First-principles data

| Formula | Case | Functional | Remark | Result |
|---|---|---|---|---|
| non-crystalline In–Ga–Zn oxide with [In]:[Ga]:[Zn] = 3:1:1 | O atom (bonded to 3 In; to 4 In without the defect; 3.27 Å from the defect) at an O vacancy (charge 0; the missing O was bonded to 2 In, 1 Ga and 1 Zn; nearest metals Ga at 1.4 Å, In at 2.0 Å, In at 2.2 Å, Zn at 2.6 Å and Ga at 3.2 Å) | HSE06 on r2SCAN geometries | such values missed their lab check; a learned potential made the glass; it may ionize in a larger cell | quadrupole coupling C_Q of ¹⁷O 4.18 MHz |
| amorphous gallium zinc oxide with an atomic Ga:Zn ratio of 5:1 | O atom (bonded to 3 Ga; 1.68 Å from the defect) at interstitial H (charge +1; as a hydroxyl; nearest metals Ga at 2.3 Å, Ga at 2.4 Å, Ga at 2.7 Å, Ga at 2.9 Å and Ga at 3.0 Å) | HSE06 on r2SCAN geometries | such values missed their lab check; a learned potential made the glass | quadrupole coupling C_Q of ¹⁷O 3.93 MHz |
| amorphous In-Zn oxide (In:Zn = 1:3) | O atom (bonded to 1 In and 3 Zn at 1.93 to 2.18 Å), defect-free, quenched sample 7 | HSE06 on r2SCAN geometries | such values missed their lab check; a learned potential made the glass | quadrupole coupling C_Q of ¹⁷O -1.48 MHz |
| non-crystalline In–Ga–Zn oxide with [In]:[Ga]:[Zn] = 3:1:2 | O atom (bonded to 3 In and 1 Zn; 2.94 Å from the defect) at an O vacancy (charge 0; the missing O was bonded to 3 In and 1 Ga; nearest metals In at 1.5 Å, Ga at 1.8 Å, In at 2.3 Å, In at 2.4 Å and Zn at 3.0 Å) | HSE06 on r2SCAN geometries | such values missed their lab check; a learned potential made the glass; it may ionize in a larger cell; the sign means little, as η is near 1 | quadrupole coupling C_Q of ¹⁷O -2.44 MHz |
| non-crystalline In–Ga–Zn oxide with [In]:[Ga]:[Zn] = 5:1:6 | O atom (bonded to 1 In and 3 Zn; 3.33 Å from the defect) at an O vacancy with one H 3.3 Å away (charge -1; as H on metal; the missing O was bonded to 2 In and 2 Zn; the metals nearest to the vacant site are In at 1.6 Å, Zn at 1.8 Å, Zn at 2.0 Å, Zn at 2.3 Å and Zn at 3.6 Å) | r2SCAN | such values missed their lab check; a learned potential made the glass; it may ionize in a larger cell; metals trap two of the electrons, and in HSE06 such forms are almost never as stable as charge +1 | quadrupole coupling C_Q of ¹⁷O -2.59 MHz; field-gradient asymmetry η 0.26 |
| In₂O₃ in the amorphous phase | O atom (bonded to 4 In; 2.66 Å from the defect) at an O vacancy (charge 0; the missing O was bonded to 4 In; nearest metals In at 2.0 Å, In at 2.2 Å, In at 2.5 Å, In at 2.5 Å and In at 3.4 Å) | LAK on r2SCAN geometries | such values missed their lab check; a learned potential made the glass; it may ionize in a larger cell | quadrupole coupling C_Q of ¹⁷O -1.64 MHz |
| non-crystalline In–Ga–Zn oxide with [In]:[Ga]:[Zn] = 10:1:1 | O atom (bonded to 3 In and 1 Zn at 1.90 to 2.37 Å), melt-quench model no. 6, without defects | HSE06 on r2SCAN geometries | such values missed their lab check; a learned potential made the glass | quadrupole coupling C_Q of ¹⁷O -2.11 MHz |
| amorphous indium gallium oxide with an atomic In:Ga ratio of 1:2 | O atom (bonded to 3 Ga; 2.44 Å from the defect) at an O vacancy with one H 4.3 Å away (charge +1; as H on metal; the missing O was bonded to 1 In and 2 Ga; the metals nearest to the vacant site are Ga at 1.9 Å, In at 2.0 Å, Ga at 2.3 Å, In at 2.9 Å and Ga at 3.5 Å) | r2SCAN | such values missed their lab check; a learned potential made the glass | quadrupole coupling C_Q of ¹⁷O 3.61 MHz; field-gradient asymmetry η 0.67 |
| Ga₂O₃ in the amorphous phase | O atom (bonded to 3 Ga; 2.66 Å from the defect) at an O vacancy holding two H (charge 0; as two H on metals; the missing O was bonded to 3 Ga; nearest metals Ga at 1.7 Å, Ga at 2.1 Å, Ga at 2.9 Å, Ga at 3.2 Å and Ga at 3.5 Å) | r2SCAN | such values missed their lab check; a learned potential made the glass | quadrupole coupling C_Q of ¹⁷O 6.25 MHz; field-gradient asymmetry η 0.37 |
| amorphous gallium zinc oxide with an atomic Ga:Zn ratio of 1:5 | O atom (bonded to 4 Zn; 2.94 Å from the defect) at an O vacancy holding one H (charge +1; as H on metal; the missing O was bonded to 1 Ga and 2 Zn; nearest metals Zn at 1.7 Å, Zn at 1.8 Å, Ga at 2.9 Å, Zn at 3.0 Å and Zn at 3.5 Å) | r2SCAN | such values missed their lab check; a learned potential made the glass | quadrupole coupling C_Q of ¹⁷O -1.65 MHz; field-gradient asymmetry η 0.77 |
| amorphous indium zinc oxide with an atomic In:Zn ratio of 1:2 | O atom (bonded to 1 In and 3 Zn; 3.86 Å from the defect) at interstitial H (charge -1; as H on metal; nearest metals In at 1.8 Å, Zn at 1.9 Å, Zn at 2.1 Å, In at 2.9 Å and In at 2.9 Å) | LAK on r2SCAN geometries | such values missed their lab check; a learned potential made the glass; usually not the lowest form at this charge | quadrupole coupling C_Q of ¹⁷O -2.92 MHz |
| amorphous In-Ga oxide (In:Ga = 2:1) | O atom (bonded to 1 In and 2 Ga; to 2 In and 2 Ga without the defect; 2.09 Å from the defect) at interstitial H (charge -1; as a hydroxyl; nearest metals Ga at 2.5 Å, In at 2.6 Å, In at 2.7 Å, Ga at 2.8 Å and In at 3.5 Å) | r2SCAN | such values missed their lab check; a learned potential made the glass; it may ionize in a larger cell; metals trap two of the electrons, and in HSE06 such forms are almost never as stable as charge +1 | quadrupole coupling C_Q of ¹⁷O -4.25 MHz; field-gradient asymmetry η 0.61 |
| amorphous indium zinc oxide with an atomic In:Zn ratio of 5:1 | O atom (bonded to 2 In and 1 Zn at 1.89 to 2.12 Å), melt-quench model no. 4, without defects | r2SCAN | such values missed their lab check; a learned potential made the glass | quadrupole coupling C_Q of ¹⁷O 6.38 MHz; field-gradient asymmetry η 0.57 |
| non-crystalline In–Ga–Zn oxide with [In]:[Ga]:[Zn] = 2:1:3 | O atom (bonded to 1 In, 1 Ga and 2 Zn; 3.85 Å from the defect) at an O vacancy holding two H (charge +2; as one H on metal and a hydroxyl; the missing O was bonded to 4 In; nearest metals In at 2.2 Å, In at 2.2 Å, In at 2.5 Å, Zn at 3.0 Å and In at 3.1 Å) | LAK on r2SCAN geometries | such values missed their lab check; a learned potential made the glass; includes a lasting rearrangement of the glass | quadrupole coupling C_Q of ¹⁷O -2.77 MHz |
| amorphous indium zinc oxide with an atomic In:Zn ratio of 1:5 | O atom (bonded to 4 Zn; 3.01 Å from the defect) at interstitial H (charge -1; as H on metal; nearest metals Zn at 1.6 Å, Zn at 1.7 Å, Zn at 2.9 Å, Zn at 3.2 Å and Zn at 3.2 Å) | HSE06 on r2SCAN geometries | such values missed their lab check; a learned potential made the glass; usually not the lowest form at this charge; includes a lasting rearrangement of the glass | quadrupole coupling C_Q of ¹⁷O 1.59 MHz |
| non-crystalline In–Ga–Zn oxide with [In]:[Ga]:[Zn] = 1:1:2 | O atom (bonded to 2 In and 2 Zn; 3.96 Å from the defect) at interstitial H (charge -1; as H on metal; nearest metals Zn at 1.6 Å, In at 1.9 Å, Ga at 2.5 Å, Ga at 3.0 Å and Ga at 3.4 Å) | LAK on r2SCAN geometries | such values missed their lab check; a learned potential made the glass; usually not the lowest form at this charge; includes a lasting rearrangement of the glass | quadrupole coupling C_Q of ¹⁷O -2.20 MHz |
| non-crystalline In–Ga–Zn oxide with [In]:[Ga]:[Zn] = 2:1:1 | O atom (bonded to 2 Ga and 1 Zn; to 1 In, 2 Ga and 1 Zn without the defect; 1.63 Å from the defect) at an O vacancy (charge +2; the missing O was bonded to 2 Ga and 1 Zn; nearest metals Ga at 1.8 Å, Zn at 1.9 Å, Ga at 2.7 Å, Ga at 2.7 Å and Ga at 3.4 Å) | HSE06 on r2SCAN geometries | such values missed their lab check; a learned potential made the glass | quadrupole coupling C_Q of ¹⁷O 5.07 MHz |
| amorphous gallium zinc oxide with an atomic Ga:Zn ratio of 2:1 | O atom (bonded to 3 Ga; 3.30 Å from the defect) at an O vacancy (charge +2; the missing O was bonded to 2 Ga and 2 Zn; nearest metals Ga at 2.1 Å, Ga at 2.3 Å, Zn at 2.4 Å, Zn at 2.7 Å and Ga at 3.6 Å) | HSE06 on r2SCAN geometries | such values missed their lab check; a learned potential made the glass | quadrupole coupling C_Q of ¹⁷O 5.56 MHz |
| amorphous In-Ga oxide (In:Ga = 1:5) | O atom (bonded to 1 In and 2 Ga; 3.18 Å from the defect) at interstitial H (charge +1; as a hydroxyl; nearest metals Ga at 2.5 Å, Ga at 2.6 Å, In at 2.8 Å, Ga at 2.8 Å and Ga at 2.8 Å) | HSE06 on r2SCAN geometries | such values missed their lab check; a learned potential made the glass; includes a lasting rearrangement of the glass | quadrupole coupling C_Q of ¹⁷O 5.60 MHz |
| amorphous gallium zinc oxide with an atomic Ga:Zn ratio of 1:1 | O atom (bonded to 2 Ga and 1 Zn; 3.62 Å from the defect) at an O vacancy holding two H (charge +2; as one H on metal and a hydroxyl; the missing O was bonded to 2 Ga and 1 Zn; nearest metals Zn at 1.7 Å, Ga at 1.8 Å, Ga at 3.0 Å, Ga at 3.1 Å and Ga at 3.6 Å) | r2SCAN | such values missed their lab check; a learned potential made the glass; includes a lasting rearrangement of the glass | quadrupole coupling C_Q of ¹⁷O 6.18 MHz; field-gradient asymmetry η 0.15 |
| amorphous indium gallium oxide with an atomic In:Ga ratio of 1:1 | O atom (bonded to 2 In and 2 Ga; 3.58 Å from the defect) at an O vacancy (charge +2; the missing O was bonded to 2 In and 1 Ga; nearest metals In at 1.9 Å, In at 2.3 Å, Ga at 2.6 Å, Ga at 3.1 Å and In at 3.2 Å) | r2SCAN | such values missed their lab check; a learned potential made the glass | quadrupole coupling C_Q of ¹⁷O 2.62 MHz; field-gradient asymmetry η 0.79 |
| non-crystalline In–Ga–Zn oxide with [In]:[Ga]:[Zn] = 4:1:1 | O atom (neighbours Ga at 1.83 Å (which has 4 O), Zn at 2.02 Å (4 O), In at 2.09 Å (5 O); 2.58 Å from the defect) at an O vacancy (charge +2; the missing O was bonded to 2 In, 1 Ga and 1 Zn; nearest metals Zn at 2.2 Å, Ga at 2.3 Å, In at 2.5 Å, In at 2.5 Å and Ga at 3.2 Å) | LAK on r2SCAN geometries | such values missed their lab check; a learned potential made the glass; includes a lasting rearrangement of the glass | quadrupole coupling C_Q of ¹⁷O 5.30 MHz; field-gradient asymmetry η 0.53 |
| amorphous In-Zn oxide (In:Zn = 1:1) | O atom (bonded to 2 In and 2 Zn; 2.39 Å from the defect) at an O vacancy with one H 4.2 Å away (charge +1; as H on metal; the missing O was bonded to 3 In and 1 Zn; the metals nearest to the vacant site are In at 2.0 Å, In at 2.3 Å, In at 2.5 Å, Zn at 2.6 Å and Zn at 2.6 Å) | HSE06 on r2SCAN geometries | such values missed their lab check; a learned potential made the glass | quadrupole coupling C_Q of ¹⁷O 1.17 MHz |
| non-crystalline In–Ga–Zn oxide with [In]:[Ga]:[Zn] = 1:3:2 | O atom (bonded to 1 In and 2 Ga at 1.86 to 2.24 Å), melt-quench model no. 8, without defects | HSE06 on r2SCAN geometries | such values missed their lab check; a learned potential made the glass | quadrupole coupling C_Q of ¹⁷O 3.89 MHz |